Computed values

amorphous Si₂N₂O terminated with 1.7 NH₂, 3.4 OH and 3.4 NH per nm², surface N atom (bonded to 2 H and Si, and to Hf of the adsorbate; level with the adsorbate-free surface's top heavy atom; one of 2 alike) beside intact adsorbed HfBr4, areal coverage of 0.85 per square nanometer
functional: r2SCAN+rVV10
remark: one small patch, and a learned potential made the glass; the surface is metastable, as it has a lower form
r(N-H): 1.02 Å
r(N-Si): 1.77 Å
N–Hf bond length to the adsorbate: 2.47 Å

amorphous Si3N4 with 4.3 F and 4.3 NH per nm², surface N atom (bonded to H and 2 Si, and to Hf of the adsorbate; 0.8 Å below the adsorbate-free surface's top heavy atom) beside intact adsorbed HfCl4, coverage 0.86 per nm²
functional: r2SCAN+rVV10
remark: one small patch, and a learned potential made the glass; the surface is metastable, as it has a lower form
r(N-H): 1.02 Å
min. N-Si bond distance: 1.79 Å
distance from N to its farthest bonded Si neighbor: 1.80 Å
N–Hf bond length to the adsorbate: 2.38 Å

clean Ta(110), N atom (bonded to H and 2 Si, and to Ta of the surface) of intact adsorbed SiMe3(NHSiMe3), areal coverage of 0.81 per square nanometer
functional: r2SCAN+rVV10
r(N-H): 1.03 Å
min. N-Si bond distance: 1.81 Å
distance from N to its farthest bonded Si neighbor: 1.82 Å
r(N_ads–Ta_surf): 2.39 Å
height h above the top non-H atom of the adsorbate-free slab: 2.8 Å

clean Ir(111), N atom (in a molecule with no bond to the surface; bonded to H and 2 Si) of intact adsorbed SiMe3(NHSiMe3), areal coverage of 0.98 per square nanometer
functional: r2SCAN+rVV10
remark: at best metastable, as a reacted form is lower
r(N-H): 1.02 Å
min. N-Si bond distance: 1.73 Å
distance from N to its farthest bonded Si neighbor: 1.74 Å
height h above the top non-H atom of the adsorbate-free slab: 3.6 Å

bare Cu(111), N atom (bonded to 2 H and N, and to Cu of the surface) of intact adsorbed tBuNHNH2, coverage 1.14 per nm²
functional: r2SCAN+rVV10
r(N-H): 1.02 Å
length of the N–N bond: 1.45 Å
r(N_ads–Cu_surf): 2.11 Å
height h above the top non-H atom of the adsorbate-free slab: 2.1 Å

Si₀.₅Ge₀.₅(100)-p(2×2) (clean, asymmetric-dimer model), N atom (bonded to H and 2 Si, and to Si of the surface) of intact adsorbed SiMe3(NHSiMe3), areal coverage of 0.82 per square nanometer
functional: r2SCAN+rVV10
remark: one random arrangement of the alloy
r(N-H): 1.03 Å
r(N-Si): 1.86 Å
r(N_ads–Si_surf): 2.00 Å
height h above the top non-H atom of the adsorbate-free slab: 1.5 Å

AlN(101̄0) with one NH₂ adsorbed at each top-layer Al site and one H at each top-layer N site, surface N atom (bonded to H and Al, and to Si of the adsorbate; accepting 2 H bonds from N, donating an H bond to N; level with the adsorbate-free surface's top heavy atom) beside the adsorbed product of the step N-H* + SiH(NMe2)3 → N-SiH(NMe2)2* + HNMe2, areal coverage of 1.08 per square nanometer
functional: r2SCAN+rVV10
remark: the product may have lower forms
r(N-H): 1.02 Å
r(N-Al): 1.84 Å
N–Si bond length to the adsorbate: 1.71 Å
closest H···acceptor contact distance in hydrogen bonds received from N–H groups: 2.29 Å
H···acceptor distance of the hydrogen bond donated to N: 2.18 Å